DFT results

rev-vdW-DF2 predicts that the band of the bend of OH bonded to two Hf (the lower in wavenumber of 2 such; one mode per cell) at the reacting site after the step O-H* + SiMe2(NMe2)2 → O-SiMe2(NMe2)* + HNMe2 on OH-covered monoclinic HfO2(-111) (2.3 terminal OH nm⁻², 2.3 bridging OH nm⁻²) (cell area 1.3 nm²) (remark: not checked against measurements; the product may have lower forms) has an IR intensity per cell from the dynamic dipole normal to the surface of 2.8 km/mol.
transition-state theory on optB88-vdW//r2SCAN+rVV10 gives tricarbonyl(trimethylenemethane)ruthenium adsorbed on amorphous SiO2 surface bearing 4.1 OH groups per nm² (1.45 nm² surface unit cell, gas-phase pressure of 10 Pa) (remark: not checked against measurements; one patch of a glass that a learned potential made; the reference surface relaxed to a lower form; the slab has a lower form) a log₁₀ of the equilibrium fractional surface coverage of the undissociated molecule at 250 °C, reactions excluded of -4.3.
PBEsol at r2SCAN's lattice predicts that an O–Pt defect pair (O_i–Pt_Si) in c-Si (charge 0, Cs symmetry, local vibrational mode: the highest of 2, an asymmetric Si-O-Si stretch) has a harmonic frequency calculated in the 64-atom host supercell with one k-point of 1066 cm⁻¹.
RPBE//rev-vdW-DF2 predicts that silicon adatom layer on the aluminum-terminated (001) surface of θ-CuAl2 (surface cell area 1.46 nm²) (remark: not checked against measurements; the surface itself rearranges) has an average formation energy per adsorbate at a coverage of 10.9 nm⁻², relative to gas-phase SiH4 and H2 of 0.19 eV.
transition-state theory on r2SCAN+rVV10 gives the reaction N-H* + HfCl4 → N-HfCl3* + HCl on amorphous Si2N2O (1.7 NH2/nm², 3.4 OH/nm², 3.4 NH/nm²) (1.18 nm² surface unit cell, gas-phase pressure of 10 Pa) (remark: this method missed its lab check on sticking probabilities; a lower path may exist; includes a surface proton's move; its edge-sharing tetrahedra may be unusually reactive; one patch of a glass that a learned potential made; the slab has a lower form; with estimated vibrations) a log10(ν / s⁻¹) of the reaction out of the adsorbed state at 250 °C of 12.5 and a log10 of the forward rate constant from the adsorbed state (s⁻¹) at 250 °C of -2.6.
CCSD(T)//ωB97X-D3(BJ) gives the gas-phase dissociation ZnMe2(PH3) → ZnMe2 + PH3 (remark: not checked against measurements) a bond cleavage energy at 0 K of 0.06 eV.
r²SCAN gives an In atom (bonded to 5 O; to 6 O without the defect; 2.44 Å from the defect) at an O vacancy (charge 0; the missing O was bonded to 4 In; nearest metals In at 2.2 Å, In at 2.2 Å, In at 2.4 Å, In at 2.4 Å and In at 3.1 Å) in amorphous In-Ga-Zn oxide (In:Ga:Zn = 4:2:3) (remark: not checked against measurements; a learned potential made the glass; with the core hole its sign may differ) an initial-state In 1s core-level binding energy shift relative to the In average in the defect-free film of -0.20 eV and an In 1s binding energy shift in the initial-state approximation, relative to the same atom without the defect of -0.26 eV.
HSE predicts that self-trapped holes (a peroxide at charge +2) in amorphous In-Ga-Zn oxide (In:Ga:Zn = 3:1:2) (on atoms within a few Å of an O site at the top of the valence band, originally bonded to Zn at 1.96 Å, In at 2.05 Å, In at 2.07 Å) (remark: a learned potential made the glass; not checked against measurements, and a related check on crystals missed; a single hole may be bound too weakly; one site in one model) has an effective U parameter (correlation energy) of -0.51 eV.
HSE gives a vacancy of B next to a vacancy of N in h-BN (space group P63/mmc) (at the measured lattice, charge -1, spin 1/2, about C2v symmetry, nucleus: B with 3 N at 1.44 to 1.47 Å, 2.87 Å from the atom with the most spin, mean of 2 alike) (remark: in a test radical the isotropic part was over 25% off the all-electron value) a principal ¹¹B hyperfine coupling constant of smallest magnitude of 0.01 MHz, an intermediate-magnitude principal value of A(¹¹B) of -1.75 MHz, a principal ¹¹B hyperfine coupling constant with the largest absolute value of -2.51 MHz and a core contribution to A_iso(¹¹B) of 0.25 MHz.
HSE06 on r2SCAN geometries predicts that a Ga atom (bonded to 4 O; 3.90 Å from the defect) at interstitial H (charge -1; as H on metal; nearest metals Ga at 1.6 Å, Zn at 2.0 Å, Ga at 2.8 Å, In at 3.0 Å and Ga at 3.3 Å) in InGaZnO4 in the amorphous state (remark: such values missed their lab check; a learned potential made the glass; usually not the lowest form at this charge; includes a lasting rearrangement of the glass) has a ⁷¹Ga C_Q of -11.5 MHz.
rev-vdW-DF2 predicts that the surface reaction CCHCCHO(ads) + O(ads) → CCHCCO(ads) + OH(ads) on Ru(10-11) (remark: not checked against measurements) has a ΔE_rxn (species adsorbed separately) of 0.51 eV.
rev-vdW-DF2 predicts that CH3NCH/γ-TiAl(110) (Al-terminated) has a d_min(C–Al), adsorbate C to surface Al of 2.03 Å, a d_min(C–Ti), adsorbate C to surface Ti of 2.17 Å, a d_min(H–Ti), adsorbate H to surface Ti of 1.95 Å, a d_min(N–Al), adsorbate N to surface Al of 1.93 Å, a d_min(N–Ti), adsorbate N to surface Ti of 2.29 Å and a longest C-H bond length in the adsorbate of 1.17 Å.
RPBE ΔSCF on r2SCAN+rVV10 geometries gives a C atom (bonded to 3 H and C; one of 2 alike) of intact adsorbed tricarbonyl(2,3-dimethylbutadiene)ruthenium on pristine tungsten (110) substrate (coverage = 0.88/nm2) (remark: its lab check passed, but had no case like this; at best metastable, as a reacted form is lower; a charge-transfer final state, so the main line may lie higher) an E_B(C 1s) (E_F = 0, calibrated to one experimental line) of 285.10 eV.
r²SCAN gives a Co atom occupying a C lattice site in titanium aluminum carbide (Ti2AlC) (space group P63/mmc, No. 194) (remark: not checked against measurements) a dissolution energy of Co with bulk Co and diamond as reference states of 5.72 eV.
scalar-relativistic CCSD(T) gives an isolated pair of neutral B and Pt atoms (lowest electronic state found, relative to the separate atoms) (remark: not checked against measurements; lacks spin-orbit coupling, which matters here) an E_int at R = 0.8 Å of 116.9 eV, an E_int at R = 0.9 Å of 66.41 eV, an E_int at R = 1 Å of 36.89 eV, an E_int at R = 1.1 Å of 19.34 eV, an E_int at R = 1.2 Å of 8.719 eV and an E_int at R = 1.3 Å of 2.237 eV.
GGA-PBEsol gives wurtzite AlN alloyed with Zn and Si at 16.7% and 16.7% of the cation sites, respectively ((0001) film, ε_xx = ε_yy = -2%, single SQS cell (Al32Zn8Si8N48)) (remark: the same calculation in r2SCAN+rVV10 missed its lab check) a squared thickness-mode coupling factor k_t² of 2.4 %.
optB88-vdW//rev-vdW-DF2 predicts that the O*-assisted conversion of Mo(acac)2* to Mo(CH3C(O)CC(CH3)O)(acac)* + OH* on Mo(110) (acac: acetylacetonate) (remark: this method puts whole depositions too far uphill) has a ΔE_rxn (species adsorbed separately) of 0.50 eV.
rev-vdW-DF2 predicts that gaseous AlC10H21N2, the monomer of Al2(C8H15N2)2(Me)4 (C8H15N2 has SMILES CC(C)(C)N=C1CCC[N-]1) (from the crystal with space group P21/c, 4 formula units per primitive cell) has a molecular dipole moment of 3.84 D.
HSE gives a Mo atom occupying a Zr lattice site in m-ZrO2 (spin magnetic moments of 0 and 1 μB in charge states +2 and +1, respectively) (remark: such values missed their lab check) a relaxation energy in charge state +2, from the equilibrium geometry of charge state +1 of 0.91 eV, an electron–phonon coupling strength (Huang–Rhys factor) in charge state +2, from the geometry of charge state +1 of 17, a ħΩ (charge +2, +2/+1 configuration coordinate) of 47 meV, a relaxation energy in charge state +1, from the equilibrium geometry of charge state +2 of 0.98 eV, an electron–phonon coupling strength (Huang–Rhys factor) in charge state +1, from the geometry of charge state +2 of 19 and a ħΩ (charge +1, +2/+1 configuration coordinate) of 46 meV.
DD-PBE0 on HSE06 geometries gives interstitial F in wurtzite GaN (space group P63mc) (charge 0, spin 1/2, about Cs symmetry, nucleus: Ga with 1 F at 1.87 Å and 3 N at 1.90 to 1.92 Å, 3.03 Å from the atom with the most spin) (remark: this charge is never the stable one; the isotropic part lacks core polarization) a gallium-69 contact hyperfine constant of -4.67 MHz and a dipolar hyperfine coupling T(⁶⁹Ga) (A∥ = A_iso + 2T) of 0.25 MHz.
HSE06 on r2SCAN geometries predicts that an O atom (of a hydroxyl; neighbours Zn at 1.94 Å (which has 4 O), Zn at 2.22 Å (5 O), In at 2.26 Å (6 O); H at 0.991 Å; 0.99 Å from the defect) at interstitial H (charge +1; as a hydroxyl; nearest metals Zn at 2.2 Å, Zn at 2.3 Å, Zn at 2.4 Å, In at 2.8 Å and In at 2.9 Å) in amorphous In-Ga-Zn oxide (In:Ga:Zn = 5:1:6) (remark: such values missed their lab check; a learned potential made the glass; the sign means little, as η is near 1) has an oxygen-17 quadrupolar coupling C_Q of 4.49 MHz and an asymmetry parameter η of the electric field gradient tensor of 0.94.
r²SCAN predicts that polar orthorhombic (Pca21) Hf0.5Zr0.5O2 with Ga on 3.12% of the cation sites, Sc on 3.12% of the cation sites and compensating vacancies on 1.56% of the O sites (stress-free, one quasi-random Hf15Zr15GaScO63 cell, uniform polarization reversal with the polar and spacer layers swapping roles) (remark: not checked against measurements; another path to the same state is lower) has a ferroelectric switching energy barrier of 75.0 meV per formula unit.
harmonic transition-state theory on optB88-vdW//rev-vdW-DF2 gives the reaction AlH2(acac)* → AlH(acac)* + H* on Ni(111) (acac: acetylacetonate) (remark: the same calculation in rev-vdW-DF2 missed its lab check on barriers) a lg(k_rev/s⁻¹) at 300 °C, site-normalised, unit coverages of 4.8 and a log₁₀ of the surface reaction probability per collision from the gas phase at 300 °C of 0.0.
scalar-relativistic Hartree-Fock gives the P + Sr system (two neutral atoms in free space) (lowest-energy state found, zero impact parameter, as a function of c.m. collision energy) (remark: not checked against measurements) a r_min at 1000 eV of 0.524 Å and a r_min at 3000 eV of 0.3463 Å.